Simulation summary

Calculations on hexagonal Re2RuB2 (rhenium ruthenium boride) in P6_3/mmc with r²SCAN yield a bulk elastic modulus of 354 GPa.